formula & space group & case & measured & theory & remark & result \\
\hline
FeIr$_{4}$ & I4/m & (121) surface & - & r2SCAN meta-GGA & on (121), O next to Fe, H to Ir & r2SCAN H$_{2}$O* dissociation barrier 0.83 eV; energy barrier for dissociating gaseous H$_{2}$O on the surface (r²SCAN) 0.25 eV; r2SCAN energy of H$_{2}$O fragments coadsorbed on neighboring sites -0.22 eV; r2SCAN transition-state energy for H$_{2}$O dissociation 0.247 eV \\
ordered MgSe$_{0.5}$S$_{0.5}$ & R$\bar{3}$m & - & - & HSE06 hybrid DFT & - & volume 18.9 Å³ per atom \\
NiAs-type PtBi & P6$_{3}$/mmc & - & band gap = 0 eV (B8_1, a metal, no gap) & DFT (PBEsol) & - & calculated band gap 0.00 eV \\
Sr$_{5}$Ga$_{6}$O$_{14}$ & P2$_{1}$/c & - & - & r2SCAN+rVV10 & - & formation enthalpy -2.61 eV atom⁻¹ \\